Computed values

r2SCAN+rVV10 run on GdCuSb₂ in #129 finished: shear modulus = 33 GPa, Young's modulus = 87 GPa
r2SCAN+rVV10 run on Na2Mg(SO3)2·2H2O in P-1 finished: volume = 11.0 Å³/atom
r2SCAN run on Rh₂AlGe₂(011̄1) surface in #164 finished: work function = 4.64 eV
HSE06 run on PbS (lead sulfide) in #63 finished: calculated least direct gap = 1.68 eV [measured: PbS (rocksalt, Fm-3m): smallest direct gap 0.41 eV (300 K, direct)]
r2SCAN run on Ca3ZnMnO6 in R-3c, (11-20) surface finished: surface energy = 1.18 J/m2
r2SCAN run on GaTi₃N₂ in #194, Os at infinite dilution finished: heat of solution of Os on Ga's site = 0.32 eV, heat of solution of Os on Ga's site at saturation = 1.34 eV, change of volume by one atom of Os on Ga's site = -1.5 Å³
r2SCAN with the RPA's correction run on Cu3Au-type Pt₃In finished: mean energy of a set of vacancies with the RPA's correction = 1.47 eV
r2SCAN run on chalcopyrite BeSnP₂ finished: density = 3.96 g/cm³, cohesive energy = 3.75 eV/atom
r2SCAN run on eta-W₄Ni₂C(111) surface, ISPIN = 1 finished: surface energy = 2.94 J/m2
G0W0 with spin-orbit coupling run on ordered Mg₀.₅Cd₀.₅TiO₃ in #146 finished: calculated band gap = 5.26 eV
optB86b-vdW run on 3R-niobium disulfide finished: magnetic moment = 0.00 μB/atom
r2SCAN run on Ti₃PtN in #63 finished: formation energy = -1.32 eV/atom
r2SCAN run on Zr₄Rh₂N(111) surface in #227 (remark: on the Zr3N side of (111), with the saddle 0.93 eV below the gas) finished: barrier to splitting gaseous H2O in r2SCAN = 0.00 eV
r2SCAN run on andalusite-type Al₂GeO₅, Coᵢ (remark: with one Ge atom pushed out of its site, with the framework broken) finished: binding energy of one added Co atom = -3.07 eV
r2SCAN+rVV10 run on ordered CdGeAs₁.₅P₀.₅ in #5 finished: density = 5.37 g/cm³, energy above competing phases = 2 meV/atom, cohesive energy = 3.08 eV/atom
r2SCAN run on CdSb₂O₆ in #162 finished: volume = 12.9 Å³/atom
r2SCAN+rVV10 run on LiBiS₂ in #166 finished: density = 5.49 g/cm³, energy above competing phases = -10 meV/atom, cohesive energy = 3.44 eV/atom
r2SCAN run on SrGaGe in P63/mmc finished: volume = 24.9 Å³/atom
HSE06 run on TmCuW₂O₈ in #13 finished: formation energy = -2.30 eV/atom
r2SCAN+U run on Cu₇Cr₈VO₃₂ in #2 finished: formation energy = -1.44 eV/atom
r2SCAN run on HfCuGe in P-62m finished: bulk modulus = 146 GPa
r2SCAN+U, scaled to measurement run on MgAl₂GeN₄ in #121 finished: energy of Mn²⁺'s emission from r2SCAN+U = 2.27 eV
r2SCANh run on ZrGe₁₁N₁₆ in #6 finished: formation energy = -0.27 eV/atom
HSE06 run on Be₇NiAl₈Si₈N₂₄ in #1 finished: calculated band gap = 3.55 eV